formula; symmetry; system; theory; DOS within ~0.4 eV of EF [states/eV per atom]
K2LaRuO6; Fm-3m; neutral oxygen monovacancy, 30 atoms per supercell; DFT (PBEsol); 0.552